| crystal | space group | method | result |
|---|---|---|---|
| Cd<sub>2</sub>MgTl | Fm-3m, No. 225 | r²SCAN | net magnetic moment μ 0.00 Bohr magnetons per atom |
| As<sub>7</sub>Cs<sub>3</sub> | P2<sub>1</sub>, No. 4 | HSE | theoretical E<sub>g</sub> 2.12 eV |
| Cl<sub>6</sub>NiZr | R-3, No. 148 | r2SCAN+U | theoretical E<sub>g</sub> 2.90 eV |
| As<sub>2</sub>Be<sub>2</sub>CuNa | P4/nmm, No. 129 | HSEsol | theoretical E<sub>g</sub> 0.45 eV |